compound; symmetry; case; method; result; expt.
Nb2Se3(010) surface; P21/m; 3.4 Å thick; r²SCAN; CBM depth below vacuum 4.7 eV; -
InSbSTe2; R3m; atomically thin sheet, 1-layer slab; PBE+D3(BJ); computed VBM–CBM gap 0.4 eV; -
TiO2(010) surface; Pnma; 7.5 Å thick; HSE; computed E_g (direct) 4.831 eV; bulk TiO2 (anatase, I41/amd): smallest direct gap 3.5 eV
CuAlSSe; Cm; neutral S-on-Se antisite, under -2.25% of biaxial strain in the (11-20) plane (on the ordered crystal's own axes), 36-atom cell; GGA-PBE; computed HOMO-LUMO gap 0.049 eV; -